lithium thioindate (LiInS2) in P3m1, trigonal by PET-MAD-S 1.6 (machine-learned potential) -> bulk modulus 52 GPa
CaAl2GaSi in I4mm, tetragonal by PBEsol (remark: without LO-TO splitting) -> highest zone-center phonon 347 cm-1